First-principles data

Crystal; Symmetry; Functional; Lowest Γ-point phonon frequency excluding acoustic modes (imaginary reported as negative) [cm⁻¹]
orthorhombic Ta3Pd; Cmcm, No. 63; PBEsol; 52.50